[r2SCAN+rVV10] KNa2Mg2H7 (#139): formation energy = -0.3 eV/atom
[r²SCAN] IrCuGe4 (#140): formation energy = 0.0 eV/atom
[r²SCAN] La6Co2Ag (#71): formation energy = -0.1 eV/atom
[r2SCAN+U] Zn2MnTeO6 (#15): formation energy = -1.6 eV/atom
[r²SCAN] Pd8Ge2As (#12): formation energy = -0.4 eV/atom
[r²SCAN] FeCr2SeS3 (#44): formation energy = -0.9 eV/atom
[r2SCAN+U] CoRuF5 (C2/c): formation energy = -2.0 eV/atom
[r²SCAN] Hf8Pd3Cu (#123): formation energy = -0.4 eV/atom
[r²SCAN] Li4Cu3CrO8 (#166): formation energy = -1.6 eV/atom
[r2SCAN+U] YCo4Au3O12 (#204): formation energy = -1.2 eV/atom
[r²SCAN] LaTaGe3 (#194): formation energy = -0.6 eV/atom
[r2SCAN+U] MnW(PO4)2 (P21/m): formation energy = -2.3 eV/atom
[r²SCAN] Ca5Zn4 (C2/m): formation energy = -0.2 eV/atom
[r²SCAN] Mg(HSeO3)2 (#14): formation energy = -1.3 eV/atom
[r2SCAN+rVV10] SrThAs2 (#166): formation energy = -1.6 eV/atom
[r²SCAN] Pt9Zn2In (#123): formation energy = -0.4 eV/atom
[r²SCAN] Ti2VAl2 (#38): formation energy = -0.3 eV/atom
[r²SCAN] Hf3RhPd2Al3 (P-62m): formation energy = -0.8 eV/atom
[r²SCAN] KGeH3 (#62): formation energy = -0.2 eV/atom
[r²SCAN] Mg3Ag2Au4 (#15): formation energy = -0.4 eV/atom
[r²SCAN] NaSr2GaP3 (C2/m): formation energy = -1.0 eV/atom
[r²SCAN] Ca2Pd2Al3 (C2/m): formation energy = -0.7 eV/atom
[r²SCAN] AcGeF7 (#11): formation energy = -3.5 eV/atom
[r²SCAN] Ca2Cu15Zn2 (R-3m): formation energy = -0.1 eV/atom
[r2SCAN+rVV10] RaSrAs6 (#8): formation energy = -0.7 eV/atom
[r²SCAN] Hf2Ir5GaB2 (#127): formation energy = -0.8 eV/atom
[r2SCAN+rVV10] Ba2Rh (#164): formation energy = -0.1 eV/atom
[r2SCAN+rVV10] BC20BrF14 (#2): formation energy = -0.7 eV/atom
[r2SCAN+rVV10] Rb2AsCl5 (I4mm): formation energy = -1.6 eV/atom
[r2SCAN+rVV10] Cs2LiSrCl5 (Cmc21): formation energy = -2.5 eV/atom
[r²SCAN] Hf8C5 (#166): formation energy = -0.9 eV/atom
[r2SCAN+rVV10] Na2USb2S6 (#12): formation energy = -1.0 eV/atom